| formula | space group | functional | net magnetic moment [μB/atom] |
|---|---|---|---|
| Li5GaS4 | P-42m | r2SCANh | 0.00 |
| YCoGe | P4/nmm | r2SCAN | 0.00 |
| MoSi$_2$N$_4$ | R3m | r2SCAN+rVV10 | 0.00 |
| ZnFeAl$_2$Te$_6$ | P1 | r2SCAN+rVV10 | 0.00 |